Computed values

compound & space group & system & functional & remark & result \\
\hline
interstitial Ru in amorphous LaAlO$_{3}$ & - & Fermi level in the centre of the gap & PBEsol on r²SCAN geometries & not checked against measurements; a learned potential made the glass & stable charge state q 1 e \\
interstitial Mg in amorphous Ta$_{2}$O$_{5}$ & - & Fermi level in the centre of the gap & DFT (r2SCAN) & not checked against measurements; a learned potential made the glass & stable charge state q 2 e \\
GaP & No. 216 & As_P at the Ga-core Lomer edge dislocation, Burgers vector 1/2⟨110⟩, line along ⟨110⟩, glide plane (001), core structure: 5/7 ring, one defect per 15.4 Å of line & HSE06 on r²SCAN geometries & not checked against measurements; the crystal between the cell's cores is strongly sheared & stable q (core site, E$_{F}$ − E$_{V}$ = E$_{g}$/2) 0.00 e; lowest-formation-energy charge state in the bulk crystal, E$_{F}$ at midgap 0.00 e \\
an extra La atom in phosphosilicate glass with one P to eight Si & - & Fermi level at mid-gap & PBEsol on r²SCAN geometries & not checked against measurements; the glass is a bond-switching model & stable charge state q 1 e \\
an extra In atom in hydrogenated amorphous silicon, with 10% H & - & Fermi level at mid-gap & HSE06 on r²SCAN geometries & not checked against measurements; a learned potential made the glass; the cell was lower at charge 0, which isn't counted & stable charge state q 1 e \\
an extra Cu atom in amorphous HfSiO4 & - & Fermi level at mid-gap & HSE06 on r²SCAN geometries & not checked against measurements; a learned potential made the glass & stable charge state q 1 e \\
interstitial Zn in densified vitreous SiO$_{2}$ & - & Fermi level in the centre of the gap & r²SCAN+rVV10 on r²SCAN geometries & not checked against measurements; the glass is a bond-switching model; no lower charge was tried & stable charge state q 0.00 e \\
single K atom inserted into an amorphous SiCN:H network with 39 at.% H & - & Fermi level in the centre of the gap & PBEsol on r²SCAN geometries & not checked against measurements; the glass is a bond-switching model & stable charge state q 1 e \\